{"formula": "α-quartz GeO2", "sg": "P3221", "case": "(0001) surface, 9.5 Å film", "xc": "GGA-PBEsol", "electron affinity (EA) [eV]": 4.75}
{"formula": "BiSb₃S₃Te₃", "sg": "Cm, no. 8", "case": "isolated sheet, 1 layer", "xc": "SevenNet-0+D3(BJ) (machine-learned potential)", "ΔHf [eV/atom]": -0.18}
{"formula": "HfTiGe2Si2", "sg": "C2", "case": "(100) surface, 6.5 Å film", "xc": "DFT-LDA", "calculated band gap [eV]": 0.00}
{"formula": "NbMoS₄", "sg": "P6̄m2, no. 187", "case": "neutral O interstitial, 24-atom cell", "xc": "GFN1-xTB (tight binding)", "DOS near EF (about ±0.4 eV) [states/eV per atom]": 0.339}
{"formula": "zinc-blende indium(III) antimonide", "sg": "F4̄3m, no. 216", "case": "(110) facet, 14.1 Å film", "xc": "AM05", "ionization potential [eV]": 4.47, "observed": "ionisation energy 4.77 eV (single crystal, (110) face, 300 K, p-type, 5e14 cm-3, photoelectric emission)"}
{"formula": "tetragonal LaC2", "sg": "I4/mmm", "case": "(001) surface, 9.8 Å film", "xc": "DFT-LDA", "WF [eV]": 4.39}
{"formula": "SnGe₄", "sg": "C2/m, no. 12", "case": "P-on-Ge substitution (site 1 of 4), 4.17% P", "xc": "GGA-PBE", "lattice parameter along the a axis [Å]": 13.91, "b-axis length [Å]": 4.219, "lattice parameter c [Å]": 10.26, "average distance from the dopant site to its 4 nearest neighbors [Å]": 2.522, "volume change per atom [%]": 0.094}
{"formula": "Li₃Cl₂I", "sg": "I4/mmm, no. 139", "case": "(100) facet, 7.8 Å film", "xc": "LAK", "ionization potential [eV]": 5.42}
{"formula": "CoB (cobalt monoboride)", "sg": "Pnma, no. 62", "case": "(001) facet, 5.8 Å film", "xc": "AM05", "calculated band gap [eV]": 0.00, "observed": "bulk CoB (Pnma): band gap 0 eV (a metal, no gap)"}
{"formula": "GeSi₃O₈", "sg": "Immm, no. 71", "xc": "B3LYP", "calculated largest spacing between adjacent energy levels near the Fermi level [eV]": 6.198, "calculated energy of the lowest unoccupied state relative to the highest occupied state [eV]": 6.198}
{"formula": "CoCuSi2", "case": "(010) film, about 11 Å thick (on the ordered crystal's own axes), with Au for the outermost Cu", "xc": "GGA-PBEsol", "calculated band gap [eV]": 0.00}
{"formula": "MgCdZn₂O₄", "sg": "Amm2, no. 38", "case": "(010) facet, 12.0 Å film", "xc": "PET-OMat-S (machine-learned potential)", "surface energy [J/m2]": 2.15}